DFT results

Mg4H2O5 (P-3m1), sheet, 1 layer by LDA (remark: doubtful: it includes the strain energy of another functional's geometry) → formation energy per atom -2.55 eV atom⁻¹
ZrScAg5Hg (Amm2) by r2SCAN → formation energy per atom -0.10 eV atom⁻¹
OsFe2NiB4 (Pm) by PBE → formation energy per atom -0.26 eV atom⁻¹
BaRh2AsP (I4mm) by PBEsol → formation energy per atom -0.91 eV atom⁻¹
Pt2GeSi (Pmc21) by PET-OMAD-S (machine-learned potential) → formation energy per atom -0.61 eV atom⁻¹
Hf2SSe2Te (P3m1) by LDA (remark: doubtful: it includes the strain energy of another functional's geometry) → formation energy per atom -1.27 eV atom⁻¹
H5As3O10 (triarsenic acid) (P-1) by rev-vdW-DF2 → formation energy per atom -1.15 eV atom⁻¹; vs experiment: (As2O5)3(H2O)5 (phase not stated): formation enthalpy = -4248.4 kJ/mol (298 K)
Zn3CdO4 (P-43m) by PBEsol → formation energy per atom -1.34 eV atom⁻¹
Nb3AsP2 (C2) by SevenNet-l3i5 (machine-learned potential) → formation energy per atom -0.90 eV atom⁻¹
ScBi3O4Se2 (Amm2) by r2SCAN (remark: doubtful: it includes the strain energy of another functional's geometry) → formation energy per atom -1.56 eV atom⁻¹
GaB3P4 (P-43m) by LDA → formation energy per atom -0.25 eV atom⁻¹
HfZrSe4 (C2/m) by PET-MAD-S 1.6+D3(BJ) (machine-learned potential) → formation energy per atom -1.56 eV atom⁻¹